DFT results

r2SCAN+rVV10 predicts that KDySe4 in P4/nbm has a shear modulus G of 26 GPa and an E-modulus of 64 GPa.
r2SCAN meta-GGA predicts that MgZn3Te4 in P-43m has a shear modulus G of 21 GPa and an E-modulus of 54 GPa.
r2SCAN meta-GGA predicts that Cu₂CdSiTeS₃ in Pmn2₁ has a shear modulus G of 28 GPa and an E-modulus of 73 GPa.
r2SCAN meta-GGA predicts that V4BeC2 in Cmcm has a shear modulus G of 138 GPa and an E-modulus of 344 GPa.
r2SCAN meta-GGA predicts that Sr₂Ti₃O₈ in C2/m has a shear modulus G of 94 GPa and an E-modulus of 236 GPa.
r2SCAN+rVV10 gives Sr3SbBr3 in Pm-3m a shear modulus G of 19 GPa and an E-modulus of 47 GPa.
r2SCAN meta-GGA predicts that Tl₂GeSe₃ in P1̄ has a shear modulus G of 7 GPa and an E-modulus of 18 GPa.
Experiment gives BeO (P63mc) a shear modulus of 161.8 GPa (polycrystal, 298 K). Experiment gives BeO (hexagonal, P63mc) a Young's modulus of 380 GPa. r2SCAN meta-GGA gives BeO in P4₂/mnm a shear modulus G of 140 GPa and an E-modulus of 344 GPa.
r2SCAN+rVV10 gives LiGeSbTe3 in P3m1 a shear modulus G of 22 GPa and an E-modulus of 56 GPa.
r2SCAN meta-GGA gives Lu(SeO₃)Cl in Pnma a shear modulus G of 25 GPa and an E-modulus of 64 GPa.
r2SCAN+rVV10 gives Cu2HgSnTeSe3 in Cm a shear modulus G of 20 GPa and an E-modulus of 55 GPa.
r2SCAN meta-GGA predicts that LiTa₃O₈ in C2/c has a shear modulus G of 69 GPa and an E-modulus of 174 GPa.
r2SCAN+rVV10 gives Sr₂SbBr in R3̄m a shear modulus G of 16 GPa and an E-modulus of 40 GPa.
r2SCAN meta-GGA predicts that Pd₅Se in C2/m has a shear modulus G of 37 GPa and an E-modulus of 102 GPa.
r2SCAN meta-GGA gives SrPt₆P₂ in Pa3̄ a shear modulus G of 53 GPa and an E-modulus of 144 GPa.
r2SCAN meta-GGA gives AgCuHgSnS₄ in I4̄ a shear modulus G of 19 GPa and an E-modulus of 51 GPa.